Simulation summary

Y2MoN4 (P21) was studied in r2SCAN, where its net magnetic moment μ equals 0.0 Bohr magnetons per atom.
Al2BiSb (R-3m) was studied in r²SCAN+rVV10, where its net magnetic moment μ equals 0.0 Bohr magnetons per atom.
Within r2SCAN, Ba6Si (Pbcm) is found to have a net magnetic moment μ of 0.1 Bohr magnetons per atom.
Ti3OsIr (C2/m) was studied in r2SCAN, where its net magnetic moment μ equals 0.0 Bohr magnetons per atom.